Calculated properties

Within r2SCAN meta-GGA, calcite-type GaBO3 is found to have a crystal elongation from the Wulff construction of 1, a Wulff shape flatness of 1.44, an area fraction of the dominant facet family in the Wulff shape of 82 %, a weighted surface energy γ̄ (Wulff shape) of 0.947 J/m2, an E_form (5 nm NP) of -2.272 eV atom⁻¹ and a sphericity Ψ of the equilibrium particle shape of 0.85.
ScCuIn2 in Cmcm was studied in r2SCAN meta-GGA, where its shear modulus μ equals 41 GPa and its tensile modulus equals 107 GPa.
Within r2SCAN meta-GGA, CaB2C6 in Cmcm is found to have a V/N of 11.4 Å3/atom.
melilite-type Ba2FeGe2O7 was studied in r2SCAN meta-GGA, where its crystal elongation from the Wulff construction equals 1, its Wulff shape flatness equals 1.082, its area fraction of the dominant facet family in the Wulff shape equals 94 %, its weighted surface energy γ̄ (Wulff shape) equals 0.59 J/m2, its E_form (5 nm NP) equals -2.225 eV atom⁻¹ and its sphericity Ψ of the equilibrium particle shape equals 0.87.
CuCdAlS3 in Cm was studied in r2SCAN+rVV10, where its E_form equals -0.88 eV atom⁻¹.
Within r2SCAN+rVV10, the (20-3) surface of SnH4 in C2/c is found to have a specific surface energy of 0.09 J/m2.
A neutral missing N atom (v_N) in Hf6N5 in C2/m (nitrogen-rich environment) was studied in r2SCAN meta-GGA, where its energy of formation equals 3.68 eV.
MoN2 in P-6m2 was studied in HSE06 hybrid DFT, where its computed bandgap equals 1.25 eV.
Within r2SCAN meta-GGA, Ti3C2N in Immm is found to have a V/N of 9.9 Å3/atom.
zabuyelite (Li2CO3) in C2/c was studied in r2SCAN meta-GGA, where its E_form equals -2.02 eV atom⁻¹. When it is measured, the formation enthalpy is -1215.9 kJ/mol, or -2.1003 eV/atom (298 K).
Within r2SCAN meta-GGA, the (111) surface of CuAu7 in Fm-3m is found to have an E_ads(H) from r2SCAN of -0.02 eV, a r²SCAN adsorption energy of OOH of 3.631 eV and a ΔE(H*) − ΔE(OOH*) computed with r2SCAN of -3.65 eV.
Interstitial Al in YTa7O19 in P-6c2 was studied in the study of a defect (r2SCAN, against HSE06's band edges), where its ΔEf of the defect at midgap under optimal growth conditions for its formation equals -3.30 eV and its interstitial formation energy at mid-gap (elemental reference) equals -5.27 eV.